DFT results

| Crystal | Space group | System | Functional | WF [eV] |
|---|---|---|---|---|
| RhAs2 | P21/c | (001) surface, 11.2 Å film | MS2 | 4.82 |